Computed values

Q: What does transition-state theory on rev-vdW-DF2//r²SCAN+rVV10 give for the reaction Br* + H* → HBr(g) (recombinative desorption) at the two atoms of one dimer (Ge-Br and Ge-H) on otherwise Cl-covered Ge(001) with a (2×1) reconstruction (2.56 nm² simulation cell) (remark: r2SCAN+rVV10 missed its lab check on barriers; the products lie above the transition state)?
A: The log10 of the rate constant of crossing the barrier in s⁻¹ (300 °C) is 2.3, the log10 of the rate constant of crossing the barrier in s⁻¹ (400 °C) is 3.9 and the log10 of the rate constant of crossing the barrier in s⁻¹ (500 °C) is 5.1.

Task: estimate the r²SCAN+rVV10 result for GaN(0001) with NH₂ on three of every four top Ga atoms and NH₃ on the fourth, with adsorbed F₂ (intact molecule, surface coverage 0.95 nm^-2) (remark: not checked against measurements; the slab has an unscreened polarization field; at best metastable, as a reacted form is lower in r2SCAN+rVV10).
Answer: adsorption energy (negative if bound) -0.14 eV

Task: estimate the HSE06 ΔSCF on r²SCAN+rVV10 geometries result for a Sb atom (in C8H24GeO2SbSi2; bonded to Ge and 2 Si) of the adsorbed product of the step O-Ge(OMe)3* + Sb(SiMe3)3 → O-Ge(OMe)2(Sb(SiMe3)2)* + SiMe3(OMe) (earlier: Ge(OMe)4 binds at O-H and loses OMe as MeOH) on α-cristobalite SiO₂ (101) with silanol number αOH = 4.9 nm⁻² (single silanols) (θ = 0.61 nm⁻²) (remark: not checked against measurements; the product may have lower forms; less sure, as electrons probably drifted into a level that the hole pulls down).
Answer: core-level Sb 3d5/2 binding-energy shift (relative to Sb bonded to 3 Si in gaseous Sb(SiMe3)3) 1.09 eV

Task: estimate the r²SCAN on r²SCAN+rVV10 geometries result for a surface Ta atom (bonded to H and 3 N; level with the adsorbate-free surface's top heavy atom) beside reacted acetic acid (split into C2H3O (on Ta), O (on Ta) and H (on Ta)) on bare θ-TaN(0001), ending in Ta (θ = 1.12 nm⁻²) (remark: the surface is metastable, as it has a lower form; other products may be lower).
Answer: Bader charge of Ta (ground state) 0.96 e and Bader charge of Ta (with the core hole, counting its charge) 0.27 e

Task: estimate the ωB97X-D3(BJ) result for the first-order saddle point along the gas-phase silylation pathway from Ti(CH₃)Cl₃ + SiHCl₃ to Ti(SiCl₃)Cl₃ + CH₄ (singlet reaction channel).
Answer: Ti-C distance (breaking bond) 2.20 Å, Ti-C Mayer bond order (breaking bond) 0.82, H-Si distance (breaking bond) 1.72 Å, H-Si Mayer bond order (breaking bond) 0.38, Ti-Si distance (forming bond) 2.75 Å and Ti-Si Mayer bond order (forming bond) 0.49

Task: estimate the DD-PBE0 on HSE06 geometries result for the Ge-Cu pair (Ge(Si)–Cuᵢ) in silicon-I (charge 0, spin 1/2, about C2v symmetry, nucleus: Si with 4 Si at 2.36 Å, 4.71 Å from the atom with the most spin, mean of 2 alike) (remark: probably depends on the cell's size; the isotropic part lacks core polarization).
Answer: isotropic ²⁹Si hyperfine coupling a -26.0 MHz and axial ²⁹Si hyperfine coupling b (A∥ = a + 2b) -0.31 MHz

Q: What does r²SCAN give for interstitial copper at the 90° Shockley partial with an aluminum core in AlAs (aluminum arsenide) (space group F4̄3m, #216) (Burgers vector 1/6⟨112⟩, line along ⟨110⟩, glide plane (111), core structure: glide set, with the double-period reconstruction, one defect per 16.1 Å of line)?
A: The distance from Cu to its nearest atom (in the bulk, charge +1) is 2.49 Å and the Löwdin charge of Cu (in the bulk, charge +1) is 0.83 e.

Task: estimate the ωB97M-V/SMD//B3LYP-D4 result for the reaction of Si(SiH₃)₂F-SiH₃ (a silicon cluster model) with H₃O⁺ in water that hydrolyzes the Si–Si bond (plus 3 explicit H2O, etchant conc. 1 M, proceeding associatively) (remark: this method missed its lab check; no saddle was found, so a constrained structure stands in for it; probably too high, as the hydronium must stay beside the bond).
Answer: Gibbs energy of the first transition state relative to the separated reactants (Si-O forms, 25 °C) 104.3 kJ/mol